Calculated properties

Compound; Space group; Functional; Result; experiment
ordered In0.75Ga0.25Br; #6; r²SCAN+rVV10; mean atomic volume 30 Å³/atom; -
Pb4SeBr6; Imm2; r²SCAN+rVV10; "crystallographic density Dx 6.84 g/cm³; energy relative to competing phases 28 meV per atom; atomization energy per atom 3.14 eV atom⁻¹"; density = 6.84 g/cm³ (orthorhombic, experimental, not from X-rays)